First-principles data

When an O atom (neighbours Ga at 1.86 Å (which has 4 O), Zn at 1.95 Å (4 O), Ga at 2.12 Å (5 O), Zn at 2.15 Å (4 O)) in a-GaZnO (Ga:Zn = 1:2) (no defects, quench #1, broadening = 1 eV, energy calibrated to expt. ZnO peak) is calculated with r2SCAN with half a core hole (remark: such values missed their lab check; a learned potential made the glass), the O K-edge XANES onset energy at σ = 0.25 Mb is 532.57 eV, the centroid energy of the O K-edge absorption spectrum between 528 and 548 eV is 539.27 eV, the energy of the 1st of 2 peaks in the oxygen K-edge X-ray absorption spectrum is 534.9 eV and the position of the 2nd of 2 oxygen K-edge absorption peaks is 541.4 eV.